orthorhombic Pb1 Rh3 [Fmmm, No. 69]; PBEsol (remark: doubtful: it relaxed to a cell whose proportions differ from the given one's by over 8%); density of states within about 0.4 eV of the Fermi level 1.133 states/eV per atom; shear modulus (Hill average) 74.39 GPa; Young's modulus (Hill average) 199.9 GPa; elastic constant C11 289.5 GPa; elastic constant C12 171.5 GPa; elastic constant C13 175.4 GPa
trigonal P2 Sb2 Ti3 Zr1 [P3m1, No. 156]; MS-PBEl; density of states within about 0.4 eV of the Fermi level 0.409 states/eV per atom
trigonal As2 Ge1 Hf6 [P31m, No. 157], point defect Ti_Hf (12-fold site), 1 in 18; r2SCAN; density of states within about 0.4 eV of the Fermi level 0.420 states/eV per atom
orthorhombic As3 Mg1 Rh4 Sr2 [C222, No. 21], point defect Ag_Rh (site 2 of 3), 1 in 12; r2SCAN+SOC; density of states within about 0.4 eV of the Fermi level 0.551 states/eV per atom